Computed values

Calculations on CuRu3O8 (Cmmm) with r²SCAN+U, under hydrostatic pressure yield a hydrostatic bulk modulus of 220 GPa. Calculations on half-Heusler LiMgBi (F-43m) with r²SCAN+rVV10, under hydrostatic pressure yield a hydrostatic bulk modulus of 36 GPa.